r2SCAN predicts that Ba3Pd4Al2 [C2/m] has a C46 of 4.0 GPa.

r2SCAN+rVV10 shifted to the HSE06 gap gives Na3Ca2EuBiSb2 [Amm2] a long-wavelength index of refraction of 2.91, an electronic dielectric constant of 8.46, an index of refraction at 589 nm of 3.16, an optical anisotropy Δn in the long-wavelength limit of 0.064, a birefringence (λ = 589 nm) of 0.098 and a direct absorption edge (α = 1 μm⁻¹) of 1.12 eV.

r2SCAN gives Ti2Mn3Al [P4/mmm] a magnitude of e²qQ/h at the Al site of 5.47 MHz and a highest NQR transition frequency for Al of 1.64 MHz.

r2SCAN+rVV10 shifted to the HSE06 gap gives Tl2CS3 [C2/c] a refractive index at 589 nm for light polarized at 25° to a of 2.71, a refractive index n for 589 nm light polarised at 53° to the c axis of 3.29 and a n (E ∥ b, λ = 589 nm) of 3.30.